{"compound": "YCrC₂", "space_group": "P6₃/mmc", "method": "r2SCAN with spin–orbit coupling", "m_orb(Cr) for M ∥ c [μB]": -0.027, "orbital magnetic moment of chromium with spins along the a axis [μB]": -0.011}
{"compound": "ScZnGe", "space_group": "P6₃/mmc", "method": "DFT-r2SCAN", "reflectivity at 450 nm [%]": 53, "reflectivity at 550 nm [%]": 52, "reflectivity at 633 nm [%]": 55, "reflectivity at 650 nm [%]": 55}
{"compound": "Sr₆Au₅Bi", "space_group": "Cmmm", "method": "DFT-r2SCAN", "reflectivity at 450 nm [%]": 38, "reflectivity at 550 nm [%]": 53, "reflectivity at 633 nm [%]": 57, "reflectivity at 650 nm [%]": 57}
{"compound": "V₂MoF₈", "space_group": "C2/m", "method": "r2SCAN+U", "volume dependence of the magnetic moment, ∂ln m/∂ln V": 0.09, "bulk modulus (K) [GPa]": 78.5}
{"compound": "ordered BaPt₂Sn₁.₅Ge₀.₅", "space_group": "P4̄m2", "method": "DFT-r2SCAN", "ρλ product along the least favorable axis [×10⁻¹⁶ Ω m²]": 63.7}
{"compound": "Pt₃Ga₇", "space_group": "Im3̄m", "method": "DFT-r2SCAN", "CIELAB lightness L*": 79, "a*": -2, "color parameter b*": 5, "C*": 5}
{"compound": "Mo₅Ge₃", "space_group": "I4/mcm", "method": "DFT-r2SCAN", "volume per atom [Å^3/atom]": 15.0}
{"compound": "K₂Cr₂NpS₆", "space_group": "C2/m", "method": "DFT-HSE06", "calculated band gap [eV]": 2.38}